Simulation summary

trigonal V2W(10-10) (P-3m1), 14.7 Å thick film by r²SCAN => average nearest-neighbor distance ⟨dNN⟩ 2.516 angstrom, height difference between the highest and lowest nuclei in the film 13.16 angstrom, shortest interatomic distance 2.361 angstrom
RuAsTe (P21/c), (001) surface, 11.7 Å film by r²SCAN => average nearest-neighbor distance ⟨dNN⟩ 2.465 angstrom, height difference between the highest and lowest nuclei in the film 10.26 angstrom, shortest interatomic distance 2.332 angstrom
tetragonal VMo4Ir5(110) (P4/mmm), 7.7 Å thick film by r²SCAN => average nearest-neighbor distance ⟨dNN⟩ 2.606 angstrom, height difference between the highest and lowest nuclei in the film 5.665 angstrom, shortest interatomic distance 2.558 angstrom
trigonal NiCuAl4(10-10) (P-3m1), 4.9 Å thick film by r²SCAN => average nearest-neighbor distance ⟨dNN⟩ 2.421 angstrom, height difference between the highest and lowest nuclei in the film 4.516 angstrom, shortest interatomic distance 2.365 angstrom
rhombohedral Hf3N4(11-20) (R-3m), 5.1 Å thick film by HSE06 => average nearest-neighbor distance ⟨dNN⟩ 2.066 angstrom, height difference between the highest and lowest nuclei in the film 3.816 angstrom, shortest interatomic distance 1.971 angstrom
cubic TiTaWAl(110) (F-43m), 4.5 Å thick film by r²SCAN => average nearest-neighbor distance ⟨dNN⟩ 2.658 angstrom, height difference between the highest and lowest nuclei in the film 2.542 angstrom, shortest interatomic distance 2.633 angstrom
CrIr (Pmma), (100) surface, 6.3 Å film by PBEsol => average nearest-neighbor distance ⟨dNN⟩ 2.504 angstrom, height difference between the highest and lowest nuclei in the film 4.081 angstrom, shortest interatomic distance 2.487 angstrom
trigonal ZrMo2SiC4(11-20) (P3m1), 8.5 Å thick film by r²SCAN => average nearest-neighbor distance ⟨dNN⟩ 1.947 angstrom, height difference between the highest and lowest nuclei in the film 7.073 angstrom, shortest interatomic distance 1.784 angstrom
orthorhombic BaInAs(100) (Pnma), 7.8 Å thick film by r²SCAN => average nearest-neighbor distance ⟨dNN⟩ 2.772 angstrom, height difference between the highest and lowest nuclei in the film 6.183 angstrom, shortest interatomic distance 2.535 angstrom
orthorhombic SrNiAl2(110) (Cmcm), 7.7 Å thick film by r²SCAN => average nearest-neighbor distance ⟨dNN⟩ 2.585 angstrom, height difference between the highest and lowest nuclei in the film 5.117 angstrom, shortest interatomic distance 2.398 angstrom
monoclinic MgCu5(100) (C2/m), 7.8 Å thick film by r²SCAN => average nearest-neighbor distance ⟨dNN⟩ 2.481 angstrom, height difference between the highest and lowest nuclei in the film 6.261 angstrom, shortest interatomic distance 2.411 angstrom
Au2AgInSb (P3m1), (11-20) surface, 4.3 Å film by r²SCAN => average nearest-neighbor distance ⟨dNN⟩ 2.717 angstrom, height difference between the highest and lowest nuclei in the film 3.611 angstrom, shortest interatomic distance 2.701 angstrom
tetragonal MgCu4P2(001) (P42/mnm), 5.6 Å thick film by r²SCAN => average nearest-neighbor distance ⟨dNN⟩ 2.292 angstrom, height difference between the highest and lowest nuclei in the film 4.255 angstrom, shortest interatomic distance 2.242 angstrom
tetragonal NbRu2Fe(110) (P4/mmm), 4.4 Å thick film by PBEsol => average nearest-neighbor distance ⟨dNN⟩ 2.484 angstrom, height difference between the highest and lowest nuclei in the film 2.343 angstrom, shortest interatomic distance 2.467 angstrom
tetragonal TiAgAl2(110) (P4mm), 10.5 Å thick film by r²SCAN => average nearest-neighbor distance ⟨dNN⟩ 2.699 angstrom, height difference between the highest and lowest nuclei in the film 8.652 angstrom, shortest interatomic distance 2.681 angstrom
orthorhombic Y3GaSi3(010) (Imm2), 10.4 Å thick film by r²SCAN => average nearest-neighbor distance ⟨dNN⟩ 2.642 angstrom, height difference between the highest and lowest nuclei in the film 8.635 angstrom, shortest interatomic distance 2.357 angstrom
tetragonal TaTi2O6(001) (P42/mnm), 13.4 Å thick film by r²SCAN => average nearest-neighbor distance ⟨dNN⟩ 1.933 angstrom, height difference between the highest and lowest nuclei in the film 11.91 angstrom, shortest interatomic distance 1.876 angstrom
FeAl (Imma), (001) surface, 4.1 Å film by r²SCAN => average nearest-neighbor distance ⟨dNN⟩ 2.461 angstrom, height difference between the highest and lowest nuclei in the film 2.245 angstrom, shortest interatomic distance 2.365 angstrom
orthorhombic PbO2(100) (Pnma), 16.3 Å thick film by r²SCAN => average nearest-neighbor distance ⟨dNN⟩ 2.198 angstrom, height difference between the highest and lowest nuclei in the film 14.29 angstrom, shortest interatomic distance 2.164 angstrom
tetragonal Sc5Zn4Al(101) (P4/mmm), 13.0 Å thick film by r²SCAN => average nearest-neighbor distance ⟨dNN⟩ 2.836 angstrom, height difference between the highest and lowest nuclei in the film 12.26 angstrom, shortest interatomic distance 2.756 angstrom
tetragonal Ti3Co2Al(110) (P4/mmm), 4.0 Å thick film by PBEsol => average nearest-neighbor distance ⟨dNN⟩ 2.399 angstrom, height difference between the highest and lowest nuclei in the film 2.202 angstrom, shortest interatomic distance 2.336 angstrom
Ca2LaAu2, (101)-oriented slab, about 8 Å thick, orientation given in the ordered crystal's axes, with magnesium in place of the outermost calcium by PBEsol => average nearest-neighbor distance ⟨dNN⟩ 2.859 angstrom, out-of-plane distance between the outermost atoms 6.273 angstrom, dNN between a substituted site and the rest of the film 2.770 angstrom
monoclinic ZnMoF6 (C2/m), two-dimensional (2D) nanosheet, N = 2 layers by r2SCAN+rVV10 => average nearest-neighbor distance ⟨dNN⟩ 1.966 angstrom, out-of-plane distance between the outermost atoms 6.501 angstrom, mean interlayer d-spacing 4.052 angstrom
orthorhombic La3FeC3(100) (Cmcm), 8.6 Å thick film by PBEsol => average nearest-neighbor distance ⟨dNN⟩ 2.059 angstrom, height difference between the highest and lowest nuclei in the film 7.932 angstrom, shortest interatomic distance 1.781 angstrom
monoclinic Ta2Se3(110) (P21/m), 11.9 Å thick film by r²SCAN => average nearest-neighbor distance ⟨dNN⟩ 2.504 angstrom, height difference between the highest and lowest nuclei in the film 11.07 angstrom, shortest interatomic distance 2.387 angstrom
orthorhombic Cu2HgSiSe2Te2(110) (Fmm2), 5.9 Å thick film by r²SCAN => average nearest-neighbor distance ⟨dNN⟩ 2.417 angstrom, height difference between the highest and lowest nuclei in the film 5.883 angstrom, shortest interatomic distance 2.205 angstrom
hR24-WB3 (R-3m), (10-10) surface, 6.0 Å film by r²SCAN => average nearest-neighbor distance ⟨dNN⟩ 1.801 angstrom, height difference between the highest and lowest nuclei in the film 4.589 angstrom, shortest interatomic distance 1.587 angstrom
Pt5Ni4 (C2/m), (001) surface, 7.6 Å film by r²SCAN => average nearest-neighbor distance ⟨dNN⟩ 2.494 angstrom, height difference between the highest and lowest nuclei in the film 6.291 angstrom, shortest interatomic distance 2.424 angstrom
tetragonal ordered Sr2.5Ca0.5Zn2(110) (P4/mmm), 10.9 Å thick film by r²SCAN => average nearest-neighbor distance ⟨dNN⟩ 3.266 angstrom, height difference between the highest and lowest nuclei in the film 8.605 angstrom, shortest interatomic distance 3.137 angstrom
trigonal ordered Mg0.5Hg0.5Te(11-20) (P3m1), 4.6 Å thick film by HSE06 => average nearest-neighbor distance ⟨dNN⟩ 2.735 angstrom, height difference between the highest and lowest nuclei in the film 2.822 angstrom, shortest interatomic distance 2.724 angstrom
tetragonal MnCoTe2 (P-4m2), two-dimensional (2D) nanosheet, N = 2 layers by rVV10 (remark: doubtful) => average nearest-neighbor distance ⟨dNN⟩ 2.592 angstrom, out-of-plane distance between the outermost atoms 9.764 angstrom, mean interlayer d-spacing 6.322 angstrom
Sc3Pt2Ga3, (10-10) film, about 12 Å thick (on the ordered crystal's own axes), with Ir for the outermost Pt by PBEsol => average nearest-neighbor distance ⟨dNN⟩ 2.661 angstrom, out-of-plane distance between the outermost atoms 10.59 angstrom, dNN between a substituted site and the rest of the film 2.587 angstrom